Computed values

* gaseous Ir(MeCp), name: (methylcyclopentadienyl)iridium: CCSD(T)//ωB97X-D3(BJ) (remark: not checked against measurements) vertical ionization energy 6.38 eV, IP_ad 6.23 eV, vertical electron affinity (VEA) 1.09 eV, EA_ad 1.23 eV, E(neutral) − E(anion) at the anion's equilibrium geometry 1.34 eV
* gaseous Ni(CO)2(NCMe), name: (acetonitrile)dicarbonylnickel: ωB97M-V//ωB97X-D3(BJ) (remark: not checked against measurements; the double hybrid and the other functionals disagree) vertical ionization energy 6.72 eV, IP_ad 6.17 eV
* gaseous HfCl3(NSi2H6), name: trichloro(disilylamido)hafnium: ωB97M-V//ωB97X-D3(BJ) (remark: not checked against measurements) vertical ionization energy 10.28 eV, IP_ad 9.52 eV, vertical electron affinity (VEA) 0.28 eV, EA_ad 1.00 eV, E(neutral) − E(anion) at the anion's equilibrium geometry 2.29 eV
* gaseous ScH(vinyl)2, name: hydridodivinylscandium: ωB97M-V//ωB97X-D3(BJ) (remark: not checked against measurements) vertical ionization energy 9.32 eV, adiabatic IE with rearrangement upon ionization 5.87 eV, vertical electron affinity (VEA) 0.09 eV, AEA with rearrangement upon electron attachment 0.44 eV, vertical detachment energy (VDE) of the structurally rearranged anion 0.81 eV